Simulation summary

methylated amorphous SiO2 as a model for SiOCH, with 2.8 Si–CH3 nm⁻² and 1.4 OH nm⁻², bis(acetylacetonato)dicarbonylruthenium adsorbed on a full inhibitor layer of acetic acid (bound by AcOH + OH* → C2H3O2* + H2O; 0.7 per nm²), cell footprint 1.45 nm²; transition-state theory on optB88-vdW//r2SCAN+rVV10 (remark: not checked against measurements; crowded by its periodic images; one patch of a glass that a learned potential made; the slab may have a lower form; with estimated vibrations); Ea(molecular desorption, 250 °C) in the Arrhenius rate law: 1.17 eV; 150 °C rate constant for desorption as the intact molecule, as log10(k/s⁻¹): 4.7; 250 °C rate constant for desorption as the intact molecule, as log10(k/s⁻¹): 7.4; 350 °C rate constant for desorption as the intact molecule, as log10(k/s⁻¹): 9.2
amorphous HfO2 with 6.7 OH/nm², tris(cyclopentadienyl)lanthanum adsorbed on a full inhibitor layer of (dimethylamino)trimethylsilane (bound by SiMe3(NMe2) + H* → SiC3H9* + C2H7N; 2.5 per nm²), less one molecule per cell,, cell footprint 1.19 nm²; transition-state theory on rev-vdW-DF2//r2SCAN+rVV10 (remark: not checked against measurements; one patch of a glass that a learned potential made; with estimated vibrations); Ea(molecular desorption, 250 °C) in the Arrhenius rate law: 1.06 eV; 150 °C rate constant for desorption as the intact molecule, as log10(k/s⁻¹): 6.7; 250 °C rate constant for desorption as the intact molecule, as log10(k/s⁻¹): 9.2; 350 °C rate constant for desorption as the intact molecule, as log10(k/s⁻¹): 10.8